Simulation summary

Crystal  Symmetry  Case  Method  Remark  Result
HfAl₂O₅ with an amorphous structure  -  reaction Hf-O + NH3 → Hf-NH2 + H-O of one molecule with one Hf-O bond, for a single site chosen for its low-energy transition state, bond length 1.95 Å, the Hf under attack bound to 6 O and the departing O to 1 Al and 1 Hf at 161° to that bond  r²SCAN+rVV10  barely checked against measurements; a learned potential made the glass; other bonds change too; probably about 0.2 eV too low, to judge by coupled cluster on molecules; the search is unsure in glasses with a metal; next to no barrier is left with zero-point energy; the attacked bond doesn't fully break  energy barrier relative to the most stable pre-reaction complex at the bond 0.03 eV
Ta₂C  No. 164  Nb dopant on a Ta site, chemical potentials bounded by the elemental phases or spontaneous vacancy formation, competing compounds not considered  RPBE on r²SCAN geometries  not checked against measurements  defect formation energy of dissolved Nb, Ta-rich chemical potentials, bulk Nb reference 0.15 eV; defect formation energy of dissolved Nb, C-rich chemical potentials, bulk Nb reference -0.84 eV
0°-aligned MgCl₂-on-HfS₂ heterobilayer in the AbC AbC registry  -  site order bottom to top, uppercase = anion, coherently strained layers  LDA  not checked against measurements  E_VBM − E_vac (top side) -6.278 eV; vacuum-aligned CBM (top-side vacuum reference) -5.322 eV
Mo_Ni substitutional defect at the (101) twin boundary in MnP-type NiSi  -  most favorable segregation site, 1 solute per 1.01 nm²  r2SCAN  -  r_min(Mo–Si) measured from the solute 2.37 Å; r_min(Mo–Ni) measured from the solute 2.73 Å; Bader charge of solute Mo 0.45 e; Hirshfeld magnetic moment on the Mo solute atom 0.35 Bohr magnetons; Voronoi atomic volume of segregated Mo 14.8 Å3
α-Al₂O₃  -  W interstitial defect, spin-polarized, total moment 0 μB at charge state +4 and 1 μB at charge state +3  DD-r²SCAN  the same atoms are lower as another defect; one charge is never the lowest (negative U); the spin is unsure; a lower electronic state was found; it has rearranged away from the named sites  (+4/+3) defect level above the top of the valence band 3.98 eV; (+4/+3) defect level below the bottom of the conduction band 6.17 eV
an O vacancy near the interface of amorphous La2O3 on amorphous HfO2  -  5.8 Å into the amorphous La2O3 from interface 2, at a site bonded to 4 La  HSE06  one site in one model; a lower electronic state wasn't relaxed; includes a wider rearrangement of the stack; not converged with the cell's size; a lower structure may be missing; this method missed its lab check  effective correlation energy U_eff at charge state +1 0.38 eV
unmodified RuAl (110) surface  -  ordered monolayer of the phosphonic acid C11H25O4P (R-PO(OH)2 → RPO3H* + ½ H2, R = 11-hydroxyundecyl), grafting density 3.19 molecules/nm², 2 per simulation cell  BEEF-vdW on rev-vdW-DF2 geometries  this kind of calculation missed its lab check; r2SCAN+rVV10's magnetism here may be an artefact; such changes were mostly too negative  ΔΦ -0.57 eV
monoclinic HfO₂  -  pair made of an In dopant on a Hf site and a Cu interstitial defect, most stable configuration of each charge state  DD-r²SCAN  not checked against measurements  (+1/0) defect level above the top of the valence band 3.43 eV; ∂(ε(+1/0) − E_VBM)/∂P -3 meV/GPa; pressure coefficient of EC − ε(+1/0) 10 meV/GPa
rhodium (100) surface, bare before adsorption, with 10.5 × 10¹⁴ N atoms/cm² adsorbed  -  lateral cell area of 1.15 nm²  r²SCAN+rVV10  a rebuilt layer, which a real surface needn't reach; from a provisional projection; its electronic state is in doubt; r2SCAN+rVV10's magnetism here may be an artefact  bond-averaged N-Rh ICOHP for added N atoms with Rh coordination number 3 -5.09 eV; mean ICOBI per N–Rh bond, added N with 3 Rh neighbors 0.77
As₂Se₃ with an amorphous structure  -  reaction As-As + HF → As-F + H-As of one molecule with one As-As bond, minimum encountered when sampling such bonds  rev-vdW-DF2 on r²SCAN+rVV10 geometries  the same calculation in r2SCAN+rVV10 missed its lab check on reaction energies; a learned potential made the glass  reaction energy ΔE referenced to the isolated molecule and the bare glass, negative if favorable 0.00 eV
Nb substituting for one Co atom at a depth of 3.0 Å in Co/Si-terminated CoSi(100)  -  -  rev-vdW-DF2  -  height h of Nb above the top atoms of the bare surface -2.59 Å; Nb displacement from the ideal lattice site 0.47 Å; Nb–Si NN distance 2.48 Å; Nb–Co NN distance 2.53 Å; net charge on niobium (Bader partitioning) 0.89 e; maximum relaxation distance of any host atom 0.78 Å
Pca2₁ HfO₂ with 6.25% La on cation sites and compensating vacancies on 1.56% of O sites, dopants filling adjacent cation planes perpendicular to the b axis in turn  -  Pbcm-mediated uniform switching, O displaced through the metal planes, Hf₃₀La₂O₆₃ supercell, no external stress  r2SCAN  not checked against measurements  ferroelectric switching energy barrier 174.7 meV per formula unit; relative energy of the reversed state (initial state = 0, dopants not redistributed) -0.1 meV per formula unit; c-axis spontaneous polarization, half the polarization change on switching 68.3 μC/cm2
C on Si's site with added H near the interface of nitrided SiO2 on 4H-SiC(11-20)  -  0.9 Å into the 4H-SiC from interface 1  HSE06  one site in one model; the passivant doesn't stay bonded at the defect; this method missed its lab check  (+1/0) charge transition level above the VBM of 4H-SiC 2.21 eV; (0/-1) charge transition level above the VBM of 4H-SiC 2.31 eV
A-type La₂O₃  -  Ti dopant on a La site, charge +2, spin 1/2, about Cs symmetry, nucleus: O with 5 La at 2.67 to 2.81 Å and 4 O at 2.96 to 2.97 Å, with the most spin  r²SCAN on HSE06 geometries  in a test radical the isotropic part was over 25% off the all-electron value  ¹⁷O isotropic hyperfine coupling constant -88.4 MHz; axial component of the ¹⁷O hyperfine tensor, (A∥ − A_iso)/2 -116 MHz
isolated Ag adatom on Pt(111) under 3% biaxial compressive strain  -  -  PBEsol  not checked against measurements  activation energy for adatom hopping along the easiest direction 0.102 eV
amorphous gallium-zinc oxide (1:2 Ga:Zn)  -  O atom (neighbours Ga at 1.91 Å (which has 3 O), Ga at 1.92 Å (4 O), Zn at 2.03 Å (5 O), Zn at 2.07 Å (4 O); 3.08 Å from the defect) at an O vacancy holding one H (charge 0; as H on metal; the missing O was bonded to 3 Ga; nearest metals Ga at 1.7 Å, Ga at 1.9 Å, Ga at 2.3 Å, Zn at 3.4 Å and Zn at 3.7 Å)  r2SCAN  not checked against measurements; a learned potential made the glass; it may ionize in a larger cell; this form is never the stable one in HSE06  one-third of the trace of the ¹⁷O hyperfine tensor -96.0 MHz; principal value of A(¹⁷O) with the smallest magnitude -91.0 MHz; ¹⁷O hyperfine tensor eigenvalue of second-largest magnitude -91.0 MHz; largest-magnitude principal value of the ¹⁷O hyperfine tensor -106 MHz
an extra Mo atom in amorphous ZrO2  -  charge +4, mean over cells' lowest sites  r2SCAN  this method missed its lab check; a learned potential made the glass  shortest interatomic distance from Mo 1.94 Å
monoclinic ZrO2  P21/c  Pt on Zr's site, charge -1, spin 1/2, about C1 symmetry, nucleus: O with 1 Pt at 1.98 Å and 2 Zr at 2.02 to 2.15 Å, 1.98 Å from the atom with the most spin  r²SCAN on HSE06 geometries  this charge is never the stable one; in a test radical the isotropic part was over 25% off the all-electron value  ¹⁷O isotropic hyperfine coupling constant -8.15 MHz; axial component of the ¹⁷O hyperfine tensor, (A∥ − A_iso)/2 -2.06 MHz
cubic BAs  -  Ta interstitial defect, in the lowest-energy configuration along its migration path  PBEsol  a rival form or path lies close; not checked against measurements  Ω_rel at q = 0 21.9 Å3
rutile TiO2 with 2 Er for Ti and 1 O vacancy in 12 formula units  -  lowest arrangement found, stress-free, space group P1, the ideal rutile cell's axes a ≤ b  LDA  the same calculation in r2SCAN+rVV10 missed its lab check; the rutile cell can't hold a distortion that may lower it; functionals disagree on whether it's polar; the cell is polar, so this may be a frozen ferroelectric's response; undoped rutile TiO2 comes out much too soft  wavenumber of the soft transverse optical phonon polarised along a 38 1/cm; soft-mode fraction of the ionic dielectric constant along a 0.08
gaseous WCl5(thf)⁻  -  triplet, anion of: pentachloro(tetrahydrofuran)tungsten  ωB97M-V//ωB97X-D3(BJ)  the singlet is spin-contaminated, so the true gap is probably about twice this  electronic energy of the singlet state with respect to the triplet state 0.33 eV
SiH2CH3 adsorbed on Si-terminated IrSi(011) (axes b < a < c) precovered with 2.5 CH2CHCH2 per nm²  -  simulation cell of 1.57 nm² in the surface plane  optB88-vdW//rev-vdW-DF2  the same calculation in rev-vdW-DF2 missed its lab check on clean surfaces  formation energy taking CH₄(g), SiH₄(g) and H₂(g) as reference states -1.33 eV; change in adsorption energy relative to the clean surface (positive = weaker binding) -0.13 eV
initially bare TiN(100), after adding 8.4 Cl per nm²  -  one impact of a neutral 50 eV Ar atom, θ = 0°, impact point 0.1 Å from the topmost atom, Cl, trajectory 0.10 Å from Cl sitting 2.2 Å above the top and 0.10 Å from top-level Ti, T = 0 K, depth measured downward from the host's top atom, negative above it  r²SCAN molecular dynamics  one trajectory, not a mean  depth of the impinging particle after 0.8 fs of simulation time -5.87 Å; depth of the impinging particle after 5 fs of simulation time -5.22 Å; depth of the impinging particle after 9.2 fs of simulation time -4.57 Å; depth of the impinging particle after 13.5 fs of simulation time -3.93 Å; depth of the impinging particle after 18.7 fs of simulation time -3.30 Å; depth of the impinging particle after 20 fs of simulation time -3.21 Å
thermal ALD of Ir on Ir(211) from Ir(EtCp)(chd), then NH3  -  doses: 10 Pa for 2 s then 100 Pa for 10 s, with 5 s purges, chd: 1,3-cyclohexadiene  a mean-field microkinetic model on rev-vdW-DF2 (worse than guessing on published processes)  this model missed its lab check; every site acts as a step edge in the model; the precursor already loosens a ligand as it lands; the model has no sink for the precursor's carbon, so any that stays limits growth; by-products leave only because the model's crowding weakens their binding; self-limited growth, with solid C favoured  net growth per cycle (GPC) of Ir at 300 °C 0.24 atoms/nm²